Computed values

PBEsol (partly with r2SCAN force constants) + T-matrix and Boltzmann transport predicts that silicon substituting for arsenic in zinc blende aluminum arsenide (F-43m, cubic) (defects of charge -1 at 1×10²⁰ cm⁻³, 300 K, single-mode relaxation time approximation, no scattering by free electrons or holes) (remark: the same calculation in r2SCAN missed its lab check on dopants that give free carriers; the defect's scattering is probably a little low) has a phonon frequency (below which 50% of the heat is carried) of 1.7 THz and a phonon mean free path (below which 50% of the heat is carried) of 340 nm.
RPBE-D3//r2SCAN+rVV10 gives RuCp2 adsorbed on Si(111), with one Cl on each top Si atom (coverage 0.87 × 10¹⁴ cm⁻², molecular state) (remark: not checked against measurements; the gap nearly closes, so it's sensitive to the cell and method) an adsorption energy (negative if bound) of -0.43 eV.
HSE06 on r2SCAN geometries predicts that the metal atom (of those within 4 Å) whose 1s level changes most at interstitial H (charge +1) in low-density amorphous InGaZnO<sub>4</sub> (4.75 g/cm³) (remark: such values missed their lab check; a learned potential made the glass; some sites include a lasting rearrangement of the glass) has a size of the quadrupole coupling C_Q of ⁷¹Ga (mean over 10 sites where that is Ga) of 21.2 MHz, a size of the quadrupole coupling C_Q of ⁷¹Ga (lowest of 10 sites where that is Ga) of 13.8 MHz, a size of the quadrupole coupling C_Q of ⁷¹Ga (highest of 10 sites where that is Ga) of 28.5 MHz and a scatter (1σ) of the size of the quadrupole coupling C_Q of ⁷¹Ga (over 10 sites where that is Ga) of 4.7 MHz.
r2SCAN+rVV10 gives Ag_3 cluster adsorbed on Cu(111) (lowest-lying isomer found, unreacted with the support) (remark: this method missed its lab check) a binding energy per atom against isolated adatoms (positive if bound) of 0.10 eV, an energy to detach one atom as an isolated adatom of 0.18 eV, an energy per atom relative to the bulk metal of 0.35 eV and a binding energy per atom against free atoms (positive if bound) of 2.82 eV.
DFT-HSE06 gives w-Al<sub>0.67</sub>Sc<sub>0.33</sub>N:In with In at 8.33% of cation sites (stress-free, Al<sub>28</sub>Sc<sub>16</sub>In<sub>4</sub>N<sub>48</sub> SQS supercell, one configuration, monodomain) (remark: not checked against measurements) a piezoelectric constant e33 of 2.33 C/m², a piezoelectric constant e31 of -0.68 C/m², a piezoelectric constant e15 of -0.26 C/m² and a piezoelectric constant e31,f of a clamped film of -2.11 C/m².
RPBE//r2SCAN+rVV10 gives the ligand transfer F* + SiHCl(CH3)2 → Cl* + SiHF(CH3)2, which hands Cl to a top Al atom (originally bonded to 5 F) on α-AlF<sub>3</sub>(01-12) at its fivefold-coordinated site (1.92 nm^2 surface supercell) (remark: not checked against measurements) an adsorption energy before reaction (negative if bound) of -0.05 eV and a reaction energy (from the separated reactants to the adsorbed products, before desorption) of 0.30 eV.
PBE0-D3(BJ)/SMD//B3LYP-D4 predicts that the cleavage of the Si–N bond of the silicon nitride cluster model Si(NH<sub>2</sub>)<sub>3</sub>-NHSiH<sub>3</sub> by HF in aqueous solution (with 3 extra explicit water molecules and 1 M etchant, via an associative route) (remark: this method missed its lab check) has a Gibbs energy of the product complex relative to the separated reactants (25 °C) of -74.2 kJ/mol.
r2SCAN+rVV10 predicts that BMe3 adsorbed on bare CoSi2(111), ending in a Si-Co-Si trilayer (coverage 0.91 per nm², intact) has a shortest nonbonded distance from adsorbate C to surface Si of 3.71 Å.
r2SCAN+rVV10 gives Rh on Fe(110) in pseudomorphic registry (3-layer film) a work function of 5.28 eV, a shortest distance from the first layer to substrate Fe of 2.55 Å, a Bader charge per atom of the first layer of -0.20 e, a magnitude of the top layer's Hirshfeld spin moment per atom of 0.73 μB and a top layer's d-band centre relative to the Fermi level of -2.18 eV.
DFT-PBEsol predicts that the band of the bend of CH bonded to two C and Ru (mixed with the skeletal bend at CH bonded to two C and Ru; the 5th highest in wavenumber of 5 such; 6 modes per cell) at the reacting site after the step O-H* + Ru(EtCp)(dmpd) → O-Ru(EtCp)* + Hdmpd (dmpd = 2,4-dimethylpentadienyl) on (101)-oriented alpha-cristobalite SiO<sub>2</sub> with 4.9 Q3 Si-OH surface sites per nm² (supercell cross-section 1.6 nm²) (remark: such values missed their lab check in r2SCAN+rVV10; the product may have lower forms) has a harmonic wavenumber (intensity-weighted mean) of 820 cm-1.
r2SCAN on r2SCAN+rVV10 geometries predicts that a polar o-phase (Pca21) HfO<sub>2</sub> (001) film with 2 layers of metal ions and vacuum on both sides (polar axis [001], coverage of 2 H<sub>2</sub>O per 26 Å² on each face, with 1 H⁺ per 26 Å² shifted from the positive face to the negative face) (remark: not checked against measurements) has a surface energy (mean of both faces, relative to the crystal and free H2O at 0 K) of -0.22 J/m², an energy relative to the bulk monoclinic (P21/c) phase and free H2O at 0 K of -116.0 meV per cation and an energy of the crystal that it was cut from relative to the bulk monoclinic (P21/c) phase of 61.7 meV per cation.
r2SCAN+rVV10 gives Cl-adsorbed W(110) (θ = 7.1 Cl/nm², initially adsorbate-free surface) (0.85 nm^2 surface supercell) (remark: from a provisional projection) a mean ICOHP of the intact back bonds to W before the modification (surface W bonded to 1 Cl of the added atoms) of -2.60 eV and a mean ICOHP of the intact back bonds to W after the modification (surface W bonded to 1 Cl of the added atoms) of -2.53 eV.
r2SCAN-D4//PBE0-D3(BJ) gives the gas-phase reaction SiHF3 → SiF2 + HF (remark: the same calculation in ωB97M-V missed its lab check on main-group barriers) an activation enthalpy at 298 K (one step) of 348.5 kJ/mol.
harmonic transition-state theory on rev-vdW-DF2 predicts that COOH* → CO<sub>2</sub>* + H* on Ni(111) (remark: this method missed its lab check on barriers) has a log10 of the forward rate constant in s⁻¹ (200 °C) of 5.6, a log10 of the forward rate constant in s⁻¹ (300 °C) of 7.0, a log10 of the forward rate constant in s⁻¹ (400 °C) of 7.9 and a log10 of the backward rate constant in s⁻¹ (300 °C, per site at unit coverages) of 2.7.
DFT-HSE06 predicts that Ge on La's site next to a vacancy of O in hexagonal La2O3 (P-3m1) (in its lowest form at each charge) (remark: its two charges lie on unlike sites or axes; not checked against measurements) has a transition level above the valence band top at a hydrostatic volume change of -1.5% (+3/+1) of 2.832 eV, a transition level above the valence band top at a hydrostatic volume change of +1.5% (+3/+1) of 2.859 eV, a transition level above the valence band top at -2% biaxial strain in the (001) plane (+3/+1) of 2.794 eV, a transition level above the valence band top at +2% biaxial strain in the (001) plane (+3/+1) of 2.778 eV, a transition level above the valence band top at -1% strain under uniaxial stress along [100] in the most favourable orientation (+3/+1) of 2.826 eV and a transition level above the valence band top at +1% strain under uniaxial stress along [100] in the most favourable orientation (+3/+1) of 2.863 eV.
RPBE-D3//r2SCAN+rVV10 gives (3-aminopropyl)triethoxysilane adsorbed on amorphous Si2N2O with 1.7 NH2, 3.4 OH and 3.4 NH per nm² (coverage 0.85 × 10¹⁴ cm⁻², molecular state) (remark: not checked against measurements; one small patch, and a learned potential made the glass; the surface is metastable, as it has a lower form) an adsorption energy (negative if bound) of -1.42 eV.